First-principles data

Crystal, Space group, Theory, Result
orthorhombic Ti₂Ba₂O₅, #47, r2SCAN+U, interband part of Im ε(ω) at a photon energy of 0.5 eV 0.11; interband part of Im ε(ω) at a photon energy of 0.75 eV 0.80; interband part of Im ε(ω) at a photon energy of 1 eV 6.1; interband part of Im ε(ω) at a photon energy of 1.25 eV 2.4; interband part of Im ε(ω) at a photon energy of 1.5 eV 1.4; interband part of Im ε(ω) at a photon energy of 2 eV 0.79
orthorhombic Ni₄V₃Si₄, #71, r²SCAN, magnetic moment 0.0 Bohr magnetons per atom